DFT results

HSE06 hybrid DFT gives Pt₃TeSe₃S₂ in Cm, #8 (-4.5% biaxial strain in the (010) plane, other dimensions held) a calculated bandgap of 0.00 eV.